Q: What does DFT (r2SCAN) give for CuAl2-type iron distannide?
A: The mean force-constant self-term for Fe is 102 N/m and the mean force-constant self-term for Sn is 97 N/m.